First-principles data

rev-vdW-DF2//r²SCAN+rVV10 run on β-Si3N4(0001) with 6.0 NH2 and 6.0 NH per nm², reaction N-H* + Si(nPr)(OMe)3 → N-Si(nPr)(OMe)2* + MeOH (first ligand exchange), 1.50 nm² cell (remark: r2SCAN+rVV10 missed its lab check on barriers; a higher saddle may lie on the way) finished: energy barrier measured from the adsorbed state = 1.12 eV, ETS − E(separated reactants) = 0.43 eV, reverse activation energy from the adsorbed products = 0.87 eV, Ea,overall incl. desorption (largest energy increase from any state to a later one) = 1.12 eV
scalar-relativistic Hartree-Fock run on neutral Mn atom interacting with a neutral Ru atom in vacuum, state: lowest found, energy reference: free atoms (remark: not checked against measurements) finished: potential energy of interaction with the atoms 1.2 Å apart = 43.07 eV, potential energy of interaction with the atoms 1.3 Å apart = 28.66 eV, potential energy of interaction with the atoms 1.4 Å apart = 20.22 eV, potential energy of interaction with the atoms 1.5 Å apart = 14.86 eV, potential energy of interaction with the atoms 1.6 Å apart = 10.79 eV, potential energy of interaction with the atoms 1.8 Å apart = 5.553 eV
HSE06 run on RhZn (space group Pm-3m) (remark: not checked against measurements) finished: ballistic conductance per unit area across the (001) plane = 1.06 ×10¹⁵ S/m², ballistic conductance per unit area across the (110) plane = 1.01 ×10¹⁵ S/m², ballistic conductance per unit area across the (111) plane = 1.01 ×10¹⁵ S/m², ⟨G/A⟩ in the ballistic limit, averaged over all plane normals = 1.02 ×10¹⁵ S/m²
DLPNO-CCSD(T)/CBS//B3LYP-D4 plus ωB97M-V/SMD solvation run on HF + In(OH)₂(OInF(OH)(H₂O))(H₂O) = InF₂(OH)(H₂O) + In(OH)₃(H₂O) (aqueous, left to right), 1 M in pure H2O, no dissociation, no explicit solvent waters (remark: checked against only a few measurements; the continuum hydrates HF too weakly) finished: ΔG_rxn at 25 °C = 1.0 kJ/mol
ωB97M-V//ωB97X-D3(BJ) run on the gas-phase abstraction ZnCl2 + CH3 → ZnCl + CH3Cl finished: κ_Eckart (highest TS, 100 °C) = 1.2, κ_Eckart (highest TS, 200 °C) = 1.1, κ_Eckart (highest TS, 300 °C) = 1.1, κ_Eckart (highest TS, 400 °C) = 1
scalar-relativistic r²SCAN run on neutral K atom interacting with a neutral Kr atom in vacuum, lowest state identified, spin-unrestricted SCF finished: ⟨S²⟩ at 0.6 Å = 0.75, ⟨S²⟩ at 0.7 Å = 0.75, ⟨S²⟩ at 0.8 Å = 0.75, ⟨S²⟩ at 0.9 Å = 0.75, ⟨S²⟩ at 1 Å = 3.75, ⟨S²⟩ at 1.1 Å = 3.75
HSE06 on r²SCAN geometries run on In₂O₃ (cubic, Ia-3) with a substitutional Zr content of 9.5×10²⁰/cm³ (3.12% of In lattice sites), dopants: neutral and periodic, site neighbors: 6 O, lattice: undoped r2SCAN, site symmetry: 2, SOC: off (remark: this method missed its lab check; another form is close in energy, and other methods may prefer it) finished: computed energy gap change of the dopant-free host with an equal number of excess electrons in a homogeneous neutralizing background = -0.108 eV, upward shift of the absorption onset energy (pristine host, same electron density, uniform neutralising background) = 1.134 eV, Drude effective mass of the pure host with as many conduction electrons on a homogeneous positive background = 0.368 mₑ, unscreened Drude plasma energy with the dopants replaced by jellium at the same free-electron density = 1.89 eV
r²SCAN+rVV10//rev-vdW-DF2 run on SiCl₂/Ni(111) (remark: the same calculation in rev-vdW-DF2 missed its lab check) finished: chemisorption or physisorption energy (negative if bound) = -3.30 eV, ΔEf (vs. HCl(g), SiH₄(g), H₂(g)) = -3.21 eV
HSE06 run on α-quartz GeO2 (space group P3121), In on Ge's site, with the pure elements as reservoirs (remark: not converged with the cell's size; not checked against measurements) finished: formation energy (charge +3, Fermi level at VBM) = -1.28 eV
LAK + Boltzmann transport with a constant mean free path run on orthorhombic barium monogermanide (BaGe) (space group #63), r2SCAN cell and atomic positions, with b > a > c (remark: not checked against measurements) finished: transverse ordinary magnetoresistance Δρ/ρ0 (three-axis mean, B × mean free path = 100 T·nm) = 3.8 %, transverse ordinary magnetoresistance Δρ/ρ0 (three-axis mean, B × mean free path = 1000 T·nm) = 180 %, three-axis-averaged longitudinal orbital magnetoresistance at Bλ = 100 T·nm = 0.38 %, three-axis-averaged longitudinal orbital magnetoresistance at Bλ = 1000 T·nm = 5.5 %
ωB97M-V//ωB97X-D3(BJ) run on gas-phase dissociation Zn(OiPr)⁻ → Zn + OiPr⁻ (remark: not checked against measurements) finished: dissociation energy at 0 K = 1.20 eV
rev-vdW-DF2//r²SCAN+rVV10 run on bare Mo(110), etch step CHF3(g) → CHF2 (on 3 Mo) + F (on 3 Mo) (CHF3 breaking its C-F bond), 1.12 nm² cell (remark: not checked against measurements) finished: energy barrier from the adsorbed state = 0.86 eV, ETS − E_separated reactants = 0.72 eV, backward reaction barrier = 2.49 eV, largest cumulative energy rise between any state and a later one on the reaction pathway = 0.86 eV